First-principles data

Within HSE06, Cr2SiO4 (Fddd) is found to have a theoretical least direct gap of 3.98 eV, a density of 4.17 g/cm³ and an energy above competing phases of 49 meV/atom.